DFT results

According to PBE, Mn2SeTe (P-4m2) (fixed Cd2SeTe cell) (remark: without LO-TO splitting) has a highest Γ-point phonon frequency of 167 cm^-1.

According to PET-OMAD-S (machine-learned potential), La2NiZnSe6 (R-3) (remark: without LO-TO splitting) has a highest Γ-point phonon frequency of 229 cm^-1.

According to PBEsol, HgCdSeTe (R3m) (on the lattice of HgZnSeTe) (remark: without LO-TO splitting) has a highest Γ-point phonon frequency of 196 cm^-1.

At the PET-OMat-S (machine-learned potential) level, LiAgV2O4 (P2/m) (remark: without LO-TO splitting) shows a highest Γ-point phonon frequency of 640 cm^-1.

At the PET-OMat-S (machine-learned potential) level, hcp Ru (P63/mmc) (-2.4% biaxial strain in the (10-10) plane) (remark: without LO-TO splitting) shows a highest Γ-point phonon frequency of 285 cm^-1.

According to LDA, Al2NP (R3m) (under biaxial strain of +3% in the (0001) plane) (remark: without LO-TO splitting) has a highest Γ-point phonon frequency of 649 cm^-1.

According to PBE, In2NAs (Pmn21) (under biaxial strain of +2.4% in the (001) plane) (remark: without LO-TO splitting) has a highest Γ-point phonon frequency of 451 cm^-1.

At the r2SCAN level, chalcopyrite CdSiAs2 (I-42d) (remark: without LO-TO splitting) shows a highest Γ-point phonon frequency of 386 cm^-1.